Computed values

crystal & functional & remark & migration activation energy E_m of interstitial(cy) P parallel to [001] [eV] & migration activation energy E_m of interstitial(cy) P parallel to [13̄0] [eV] \\
\hline
P diffusion along the Σ5 (310)[001] symmetric tilt grain boundary in bcc Mo & RPBE & the same calculation in r2SCAN missed its lab check & 1.63 & 1.63 \\